According to r²SCAN, EuAuGe [R32] has a mass density of 10.22 g/cc, a signed distance to the hull of all other phases (positive above) of -21 meV atom⁻¹, a cohesive energy (E_coh) of 3.97 eV per atom and a Fermi-level density of states of 0.66 per eV per atom.
According to GGA-PBE, KIr4B4 [P42/n] has a formation energy per atom of -0.24 eV per atom.
At the r²SCAN level, K2BeSiO4 [I-4] shows a mass density of 2.98 g/cc, a signed distance to the hull of all other phases (positive above) of -16 meV atom⁻¹ and a cohesive energy (E_coh) of 5.35 eV per atom.
According to r²SCAN, CeAgSi [P63mc] has a total magnetic moment per atom of 0.34 Bohr magnetons per atom.
At the GGA-PBE level, NaAlF4 [Cmcm] shows a rigidity modulus of 38.2 GPa and a tensile modulus of 96 GPa.
At the GGA-PBE level, FeAuSeI [I212121] shows a total magnetic moment per atom of 0.00 Bohr magnetons per atom.
At the AFQMC on the volume (with the RPA's size correction and r²SCAN's curve) level, InAl(BO3)2 [R-3] shows a B_AFQMC of 194 GPa and a V_0 (AFQMC) of 9.08 Å3/atom.
At the r²SCAN level, the (101) facet of Ta4CoAs (tantalum cobalt arsenide) [I422] (non-spin-polarized) shows an E_surf of 2.71 J m-2.
According to r²SCAN+U, Na3VNF5 [P-1] has a formation energy per atom of -2.65 eV per atom.
At the PBEsol+DMFT at 1200 K with a fixed double counting, paramagnetic level, Fe2RhSi (iron rhodium silicide) [F-43m] (double counting: fixed, kelvin: 1200) shows a DMFT bandgap E_g in the PM phase of 0.0 eV, a largest long-lived local moment along one axis in paramagnetic DMFT of 2.6 Bohr magnetons and a largest instantaneous local magnetic moment along one axis from DMFT of 2.82 Bohr magnetons.
At the r²SCAN level, Mg2NbN3 (magnesium niobium nitride) [Cmc21] shows an ion-clamped dielectric constant (r²SCAN) of 5.25.
According to GGA-PBEsol, Mo3O7 [I-4m2] has a mass density of 5.49 g/cc and a Fermi-level density of states of 0.36 per eV per atom.
At the r²SCAN+U level, KTlFe2O4 (potassium thallium iron oxide) [R-3] shows a mass density of 5.43 g/cc and a signed distance to the hull of all other phases (positive above) of 5 meV atom⁻¹.
At the r²SCAN level, Li10Ti3Si2O15 [Cmc21] shows a mass density of 2.68 g/cc, a signed distance to the hull of all other phases (positive above) of 46 meV atom⁻¹ and a cohesive energy (E_coh) of 5.50 eV per atom.
According to r²SCAN, CrTiP2N6 [C2/c] has a total magnetic moment per atom of 0.00 Bohr magnetons per atom.
According to HSE, CsHgIrF6 (cesium mercury iridium fluoride) [Imma] has a theoretical E_g^dir of 2.44 eV.